Relaxed structures from a DFT study of As on Ga's site at the P core of the 30° Shockley partial in GaP (F-43m)

They can include metastable forms and reference structures, such as a clean host or a free molecule. Learned potentials proposed many of the starting structures, and made any amorphous part.

The defect in the dipole's cell (AsGa287P288, charge -2), relaxed in r2SCAN:
576
Lattice="20.6184 -18.908 0.9328 19.5518 18.908 -0.8187 0 0 15.4207" pbc="T T T"
P 12.039 9.088 -0.341
Ga 27.626 9.85 -0.279
P 16.53 5.892 -0.175
Ga 25.443 6.677 -0.199
P 18.744 9.033 -0.158
P 25.417 9.033 -0.203
Ga 14.278 9.846 -0.223
Ga 20.973 9.818 -0.154
P 14.297 12.208 -0.199
Ga 23.211 12.969 -0.151
Ga 16.575 3.528 -0.11
Ga 23.284 3.53 -0.094
P 23.225 5.888 -0.147
Ga 18.76 6.671 -0.145
P 20.983 12.179 -0.122
Ga 16.538 12.979 -0.129
P 23.25 15.332 -0.078
P 16.599 15.338 -0.046
Ga 18.843 16.134 -0.025
P 12.273 -0.41 0.087
Ga 14.477 0.378 0.056
Ga 25.824 -2.745 0.229
Ga 12.404 -2.761 0.265
P 28.17 -6.661 0.39
P 30.427 -3.443 0.387
Ga 10.277 -5.912 0.472
Ga 30.411 -5.829 0.48
P 10.219 -3.574 0.474
P 8.067 -6.72 0.567
Ga 5.925 -2.785 0.638
Ga 32.697 -2.698 0.824
P 6.08 -0.404 0.806
Ga 3.889 0.41 0.913
P 39.648 -0.406 1.047
Ga 37.448 0.397 1.111
P 32.871 -0.353 1.226
P 4.115 2.777 1.168
Ga 6.373 3.623 1.294
Ga 33.17 3.605 1.438
P 6.39 5.972 1.36
P 33.206 5.953 1.471
Ga 8.658 6.692 1.507
P 10.978 2.699 1.643
P 30.958 2.884 1.604
Ga 28.762 6.732 1.605
P 28.746 9.074 1.622
Ga 10.903 9.877 1.562
Ga 13.198 3.512 1.748
P 13.166 5.891 1.664
P 26.562 5.9 1.719
Ga 15.398 6.675 1.741
P 15.391 9.043 1.716
Ga 24.306 9.819 1.733
P 17.718 2.745 1.836
P 24.405 2.746 1.837
Ga 19.94 3.527 1.846
Ga 26.615 3.539 1.773
P 19.885 5.887 1.79
Ga 22.108 6.672 1.78
P 22.084 9.03 1.77
Ga 17.625 9.822 1.767
P 17.644 12.185 1.8
P 24.306 12.174 1.764
Ga 19.876 12.973 1.815
P 28.886 -0.389 1.879
Ga 24.529 0.387 1.934
P 19.929 15.334 1.893
Ga 22.162 16.138 1.871
P 15.634 -0.401 1.992
P 22.318 -0.404 1.968
Ga 11.093 0.329 2.006
Ga 17.839 0.386 1.965
P 18.023 -16.142 2.12
Ga 20.253 -15.35 2.089
P 20.228 -3.545 2.103
Ga 15.745 -2.758 2.117
Ga 22.45 -2.761 2.108
P 20.308 -12.986 2.167
Ga 15.87 -12.18 2.22
Ga 22.545 -12.205 2.18
P 15.87 -9.825 2.24
P 22.557 -9.839 2.207
Ga 18.091 -9.044 2.203
P 18.065 -6.686 2.183
P 24.778 -6.685 2.225
Ga 13.602 -5.904 2.249
Ga 20.288 -5.904 2.172
P 13.541 -3.551 2.189
P 26.972 -3.531 2.198
Ga 29.205 -2.706 2.238
Ga 30.941 0.627 2.237
Ga 24.791 -9.048 2.256
Ga 27.015 -5.892 2.291
P 29.287 -9.836 2.4
Ga 11.418 -9.057 2.351
P 11.396 -6.712 2.371
P 31.538 -6.651 2.445
Ga 6.969 -5.931 2.511
Ga 9.183 -2.751 2.47
P 6.983 -3.586 2.558
Ga 33.791 -5.902 2.651
P 33.842 -3.541 2.733
Ga 36.109 -2.773 2.822
P 2.764 -0.399 2.828
Ga 7.243 0.401 2.761
Ga 0.561 0.402 2.891
P 36.342 -0.414 3.021
P 9.278 -0.534 3.15
Ga 34.149 0.365 3.122
P 7.471 2.75 3.199
P 34.255 2.756 3.323
Ga 32.102 6.726 3.417
Ga 9.759 3.449 3.484
Ga 29.891 3.693 3.542
P 9.774 5.849 3.464
P 29.864 6.013 3.53
P 12.018 9.049 3.514
Ga 12.011 6.665 3.562
P 25.419 9.032 3.648
Ga 14.259 9.829 3.631
Ga 27.634 9.83 3.569
P 14.365 2.728 3.705
P 27.73 2.755 3.693
Ga 16.584 3.527 3.749
P 16.533 5.89 3.681
P 23.229 5.887 3.705
Ga 18.761 6.671 3.711
Ga 25.447 6.678 3.652
P 18.743 9.032 3.696
Ga 20.971 9.818 3.701
P 14.281 12.199 3.658
P 20.98 12.178 3.733
Ga 16.524 12.973 3.729
Ga 23.205 12.97 3.704
Ga 27.8 0.374 3.823
P 21.071 2.742 3.783
Ga 23.285 3.528 3.758
P 16.579 15.335 3.817
P 23.245 15.331 3.777
Ga 18.821 16.133 3.833
P 18.991 -0.403 3.896
P 25.603 -0.404 3.901
Ga 14.535 0.367 3.931
Ga 21.197 0.383 3.884
P 21.35 -16.138 4.013
Ga 23.597 -15.346 4.025
P 16.889 -3.548 4.042
Ga 19.101 -2.76 4.019
P 12.349 -0.421 3.979
Ga 16.913 -15.348 4.064
P 16.969 -12.983 4.132
P 23.653 -12.978 4.116
Ga 19.194 -12.198 4.102
P 19.203 -9.834 4.129
Ga 21.433 -9.053 4.131
P 21.411 -6.691 4.11
Ga 16.947 -5.904 4.111
Ga 23.641 -5.907 4.138
P 23.584 -3.548 4.06
Ga 12.446 -2.77 4.136
Ga 25.813 -2.754 4.092
Ga 25.888 -12.167 4.203
P 25.915 -9.805 4.209
Ga 14.759 -9.046 4.178
P 14.734 -6.695 4.161
P 28.172 -6.653 4.248
P 30.441 -3.437 4.238
P 12.547 -9.842 4.252
Ga 28.164 -9.031 4.302
Ga 10.302 -5.964 4.337
Ga 30.414 -5.824 4.335
P 8.076 -6.733 4.414
P 10.271 -3.633 4.357
Ga 5.916 -2.768 4.513
Ga 32.732 -2.728 4.666
P 6.039 -0.397 4.652
Ga 31.009 0.625 4.718
Ga 3.86 0.403 4.787
P 39.592 -0.405 4.914
Ga 37.391 0.399 4.992
P 4.075 2.767 5.026
P 33.06 -0.408 5.069
Ga 6.34 3.543 5.111
P 6.389 5.914 5.195
Ga 33.191 3.61 5.274
P 33.212 5.957 5.329
P 30.993 2.869 5.422
Ga 8.645 6.664 5.355
Ga 10.894 9.863 5.414
P 10.936 2.655 5.485
P 13.148 5.865 5.515
Ga 28.76 6.723 5.482
P 28.752 9.058 5.479
Ga 13.18 3.485 5.588
Ga 26.606 3.538 5.609
P 19.888 5.886 5.644
P 26.557 5.897 5.573
Ga 15.386 6.66 5.591
Ga 22.11 6.667 5.633
P 15.38 9.029 5.568
P 22.08 9.023 5.623
Ga 17.617 9.811 5.62
Ga 24.302 9.804 5.585
P 24.294 12.156 5.616
P 29.063 -0.338 5.726
P 17.733 2.744 5.692
P 24.398 2.743 5.692
Ga 19.95 3.528 5.702
P 17.636 12.174 5.651
Ga 19.867 12.964 5.667
P 19.913 15.325 5.742
Ga 22.141 16.128 5.719
P 15.709 -0.411 5.842
P 22.295 -0.407 5.839
Ga 17.894 0.387 5.82
Ga 24.497 0.385 5.813
Ga 11.149 0.307 5.897
P 18.005 -16.14 5.98
Ga 20.236 -15.345 5.95
P 20.299 -12.982 6.026
Ga 22.533 -12.196 6.043
P 18.064 -6.686 6.045
Ga 20.286 -5.906 6.032
P 13.59 -3.58 6.037
P 20.224 -3.547 5.964
Ga 15.785 -2.768 5.972
Ga 22.445 -2.763 5.968
Ga 15.875 -12.178 6.075
P 15.871 -9.823 6.102
P 22.553 -9.83 6.067
Ga 18.092 -9.044 6.062
Ga 24.788 -9.036 6.124
P 24.782 -6.672 6.086
Ga 13.626 -5.932 6.102
Ga 27.023 -5.878 6.148
P 26.992 -3.512 6.053
Ga 29.232 -2.674 6.087
Ga 11.435 -9.109 6.202
P 11.435 -6.78 6.21
P 29.281 -9.858 6.251
P 31.53 -6.661 6.3
Ga 9.178 -2.915 6.333
Ga 6.959 -5.974 6.355
P 6.954 -3.63 6.413
Ga 33.781 -5.907 6.514
P 33.825 -3.542 6.61
Ga 7.067 0.384 6.639
Ga 36.086 -2.764 6.687
P 2.71 -0.409 6.674
Ga 0.529 0.401 6.738
P 36.269 -0.399 6.916
P 9.149 -0.622 6.99
Ga 34.061 0.425 7.043
P 7.46 2.716 7.044
P 34.241 2.79 7.193
Ga 9.759 3.439 7.338
P 9.765 5.836 7.316
Ga 32.098 6.715 7.283
Ga 29.896 3.588 7.381
P 29.878 5.943 7.382
Ga 12.005 6.657 7.413
P 12.012 9.041 7.365
Ga 27.632 9.805 7.414
P 14.366 2.732 7.55
P 27.71 2.771 7.54
P 16.53 5.889 7.533
Ga 25.442 6.664 7.508
P 25.415 9.016 7.5
Ga 14.256 9.819 7.484
P 14.281 12.187 7.51
Ga 27.874 0.42 7.618
P 21.071 2.739 7.643
Ga 16.588 3.529 7.596
Ga 23.286 3.526 7.617
P 23.224 5.882 7.562
Ga 18.76 6.668 7.564
P 18.737 9.027 7.551
Ga 20.966 9.809 7.555
P 20.968 12.167 7.586
Ga 23.193 12.95 7.556
Ga 16.523 12.965 7.58
P 23.212 15.306 7.624
P 25.659 -0.391 7.73
Ga 14.604 0.38 7.746
P 16.58 15.327 7.663
Ga 18.819 16.127 7.686
P 12.447 -0.449 7.775
P 18.981 -0.404 7.779
Ga 21.186 0.381 7.758
P 21.337 -16.14 7.869
Ga 16.912 -15.343 7.931
Ga 23.581 -15.347 7.89
P 16.889 -3.549 7.916
P 23.59 -3.539 7.916
Ga 19.101 -2.761 7.885
Ga 25.821 -2.744 7.941
P 16.966 -12.979 7.994
P 23.647 -12.983 7.972
Ga 19.192 -12.196 7.965
P 19.203 -9.833 7.989
Ga 14.753 -9.051 8.043
Ga 21.433 -9.052 7.993
P 14.73 -6.697 8.035
P 21.414 -6.688 7.969
Ga 16.945 -5.906 7.977
Ga 23.643 -5.899 7.996
Ga 12.49 -2.808 7.967
Ga 25.896 -12.215 8.053
P 12.538 -9.846 8.132
P 25.918 -9.839 8.06
P 28.167 -6.665 8.102
P 10.348 -3.76 8.146
P 30.426 -3.445 8.098
Ga 28.16 -9.047 8.153
P 8.084 -6.775 8.243
Ga 10.326 -6.07 8.155
Ga 30.408 -5.833 8.191
Ga 5.873 -2.807 8.359
Ga 32.696 -2.699 8.535
P 5.905 -0.43 8.493
Ga 3.76 0.4 8.64
P 39.61 -0.412 8.773
Ga 37.422 0.397 8.83
P 32.873 -0.353 8.937
P 4.067 2.752 8.882
Ga 6.35 3.497 8.987
P 6.394 5.878 9.057
Ga 33.17 3.604 9.157
P 33.205 5.952 9.197
Ga 8.643 6.654 9.212
P 9.2 -0.63 9.273
P 10.976 2.689 9.33
P 30.957 2.885 9.319
Ga 28.763 6.726 9.317
P 28.747 9.067 9.333
Ga 10.893 9.857 9.269
Ga 13.202 3.518 9.437
P 13.157 5.886 9.367
P 26.562 5.898 9.43
Ga 15.394 6.67 9.446
P 15.382 9.034 9.425
Ga 24.3 9.796 9.437
P 17.721 2.743 9.547
P 24.405 2.745 9.549
Ga 26.615 3.538 9.485
P 19.882 5.882 9.499
Ga 22.106 6.661 9.489
P 22.077 9.016 9.477
Ga 17.617 9.813 9.476
P 24.294 12.145 9.462
P 17.63 12.175 9.508
Ga 19.862 12.958 9.523
P 28.887 -0.389 9.591
Ga 11.295 0.352 9.636
Ga 19.942 3.524 9.557
P 19.903 15.318 9.599
Ga 22.131 16.112 9.574
P 15.647 -0.401 9.728
P 22.319 -0.403 9.691
Ga 17.852 0.386 9.694
Ga 24.53 0.388 9.65
P 18.016 -16.143 9.838
Ga 20.245 -15.348 9.816
P 20.229 -3.545 9.824
Ga 15.766 -2.759 9.838
Ga 22.451 -2.759 9.825
P 20.302 -12.985 9.885
Ga 15.869 -12.181 9.938
Ga 22.539 -12.208 9.908
P 22.554 -9.841 9.925
Ga 18.09 -9.045 9.921
P 18.066 -6.687 9.905
P 24.777 -6.689 9.938
Ga 20.288 -5.904 9.889
P 13.565 -3.559 9.921
P 26.97 -3.532 9.909
Ga 29.203 -2.707 9.948
Ga 30.943 0.627 9.95
P 15.869 -9.826 9.963
Ga 24.79 -9.054 9.973
Ga 13.609 -5.915 9.969
Ga 27.013 -5.894 10.002
Ga 9.2 -2.909 9.995
P 29.279 -9.866 10.104
Ga 11.422 -9.076 10.081
P 11.406 -6.732 10.109
P 31.532 -6.667 10.153
Ga 6.975 -6.02 10.179
P 6.995 -3.695 10.191
Ga 7.203 0.31 10.326
Ga 33.785 -5.912 10.361
P 33.837 -3.548 10.444
Ga 36.104 -2.779 10.536
P 2.702 -0.429 10.557
Ga 0.525 0.395 10.619
P 36.336 -0.42 10.745
Ga 34.146 0.362 10.84
P 7.507 2.644 10.912
P 34.254 2.752 11.04
Ga 32.097 6.737 11.142
Ga 9.78 3.438 11.198
P 9.772 5.837 11.167
P 29.861 6.021 11.249
P 12.016 9.045 11.222
Ga 29.89 3.699 11.257
Ga 12.012 6.661 11.272
Ga 14.258 9.827 11.342
Ga 27.637 9.832 11.28
P 14.348 2.747 11.409
P 27.73 2.759 11.406
P 16.526 5.886 11.389
P 23.228 5.886 11.417
Ga 18.756 6.661 11.419
Ga 25.447 6.679 11.363
P 18.733 9.02 11.405
P 25.419 9.033 11.358
Ga 20.96 9.795 11.409
P 20.96 12.148 11.439
P 14.28 12.196 11.368
Ga 23.182 12.916 11.41
Ga 16.524 12.97 11.442
Ga 27.802 0.376 11.535
P 21.068 2.742 11.496
Ga 16.579 3.525 11.454
Ga 23.284 3.528 11.471
P 16.579 15.331 11.531
P 23.196 15.258 11.467
Ga 18.823 16.127 11.549
P 18.979 -0.401 11.628
P 25.606 -0.403 11.614
Ga 14.463 0.39 11.62
Ga 21.189 0.385 11.605
P 21.355 -16.146 11.733
Ga 19.097 -2.759 11.739
P 12.237 -0.398 11.676
Ga 23.616 -15.372 11.771
Ga 16.911 -15.35 11.782
P 16.968 -12.985 11.848
P 23.659 -13 11.836
Ga 19.192 -12.199 11.82
P 19.204 -9.836 11.845
Ga 21.432 -9.053 11.847
P 21.413 -6.691 11.824
Ga 16.942 -5.9 11.831
Ga 23.642 -5.907 11.849
P 16.884 -3.543 11.772
P 23.586 -3.548 11.774
Ga 12.414 -2.755 11.827
Ga 25.815 -2.753 11.804
Ga 25.905 -12.216 11.909
P 25.922 -9.84 11.91
Ga 14.754 -9.04 11.899
P 14.727 -6.687 11.89
P 30.439 -3.441 11.947
P 12.539 -9.827 11.992
Ga 28.164 -9.044 12.007
P 28.172 -6.663 11.954
Ga 10.262 -5.887 12.02
Ga 30.413 -5.83 12.042
P 10.208 -3.514 12.019
P 8.066 -6.732 12.121
Ga 5.87 -2.954 12.113
P 6.08 -0.673 12.154
Ga 32.731 -2.731 12.377
Ga 3.966 0.332 12.423
Ga 31.008 0.625 12.432
P 39.592 -0.413 12.649
Ga 37.393 0.396 12.716
P 4.159 2.71 12.739
P 33.057 -0.411 12.785
Ga 6.433 3.508 12.885
P 6.419 5.893 12.903
Ga 33.19 3.611 12.987
P 33.212 5.957 13.043
P 30.992 2.87 13.134
Ga 8.664 6.675 13.068
Ga 10.902 9.872 13.124
P 10.949 2.741 13.214
P 13.162 5.896 13.229
Ga 28.758 6.744 13.199
P 28.742 9.086 13.204
Ga 13.191 3.523 13.304
Ga 26.606 3.546 13.321
P 26.558 5.907 13.287
Ga 15.397 6.675 13.301
Ga 22.107 6.665 13.345
P 15.39 9.041 13.28
P 22.08 9.021 13.334
Ga 17.625 9.817 13.331
Ga 24.302 9.805 13.299
P 24.296 12.156 13.327
P 29.064 -0.339 13.437
P 17.716 2.745 13.403
P 24.398 2.747 13.404
Ga 19.939 3.524 13.413
P 19.883 5.883 13.355
P 17.645 12.18 13.363
Ga 19.878 12.966 13.378
Ga 22.172 16.124 13.431
Ga 17.829 0.387 13.53
Ga 24.499 0.388 13.525
P 19.936 15.327 13.452
P 15.614 -0.396 13.556
P 22.298 -0.406 13.551
Ga 11.027 0.398 13.574
P 18.011 -16.143 13.693
Ga 20.244 -15.352 13.666
P 20.304 -12.987 13.739
Ga 20.286 -5.904 13.743
P 20.224 -3.546 13.678
Ga 15.741 -2.754 13.683
Ga 22.446 -2.762 13.68
Ga 15.874 -12.176 13.788
Ga 22.541 -12.202 13.756
P 15.871 -9.822 13.815
P 22.558 -9.836 13.776
Ga 18.091 -9.042 13.774
Ga 24.794 -9.046 13.822
P 18.064 -6.685 13.758
P 24.787 -6.68 13.789
Ga 13.595 -5.897 13.814
P 13.534 -3.542 13.756
P 26.994 -3.515 13.761
Ga 29.233 -2.675 13.797
Ga 11.408 -9.033 13.919
P 11.379 -6.678 13.931
Ga 27.025 -5.882 13.855
P 29.288 -9.85 13.957
P 31.534 -6.655 14.009
Ga 9.09 -2.717 14.002
Ga 6.962 -5.963 14.074
P 6.936 -3.627 14.087
Ga 33.786 -5.903 14.225
As 7.028 0.513 14.205
P 33.829 -3.54 14.321
Ga 36.092 -2.764 14.401
P 2.81 -0.413 14.364
Ga 0.603 0.393 14.437
P 9.106 -0.457 14.586
P 36.27 -0.401 14.633
Ga 34.062 0.423 14.756
P 34.243 2.787 14.901
P 7.606 2.901 14.89
P 9.822 5.935 15.035
Ga 32.092 6.732 14.984
Ga 9.84 3.567 15.11
Ga 29.895 3.593 15.09
P 29.877 5.95 15.091
Ga 12.046 6.718 15.133
P 27.71 2.774 15.25
Ga 27.876 0.421 15.327
P 14.349 2.74 15.267
P 25.662 -0.392 15.438
P 21.067 2.741 15.352
P 18.962 -0.402 15.471
Ga 21.172 0.383 15.459
P 21.368 -16.146 15.572
Ga 23.623 -15.373 15.583
Ga 16.913 -15.345 15.638
P 16.871 -3.542 15.615
P 23.594 -3.542 15.623
Ga 19.087 -2.759 15.589
P 16.969 -12.981 15.701
P 23.665 -12.998 15.672
Ga 19.194 -12.197 15.672
Ga 25.907 -12.203 15.747
P 19.207 -9.834 15.696
Ga 21.436 -9.051 15.698
Ga 14.748 -9.039 15.747
P 14.717 -6.684 15.734
P 21.417 -6.689 15.675
Ga 16.934 -5.899 15.679
Ga 23.647 -5.902 15.7
P 12.529 -9.822 15.826
P 25.922 -9.83 15.76
Ga 28.166 -9.041 15.861
